First-principles data

the first intermediate in the aqueous oxidation of the Ga-P bond of GaCl2(H2O)-PH2 (a cluster model of GaP) by H2O2, 3 further explicit waters, etchant at 1 mol/L, multistep oxidation; at this point: with the bond whole and no new group other than water on the metal
functional: B3LYP-D4/C-PCM
length of the Ga–P bond to the leaving group: 2.631 Å